{"compound": "GaPO2S2", "space_group": "#5", "method": "HSE06", "calculated Eg^dir [eV]": 4.45, "calculated SOC-corrected band gap [eV]": 4.23}